First-principles data

compound; case; method; d(Ir–Cl) at the transition state for the bond being cleaved [Å]; absolute value of the transition-state imaginary frequency, frozen slab [cm^-1]; Bader charge on the adsorbate in the transition state (net) [e]; ΔZPE‡ (forward) [eV]
reaction IrCl(CO)3* → Ir(CO)3* + Cl* on Si-terminated IrSi(011) (axes b < a < c) precovered with 3.8 N(CH3)2 per nm²; lateral cell area: 1.57 nm²; rev-vdW-DF2; 2.95; 45; -1.59; 0.00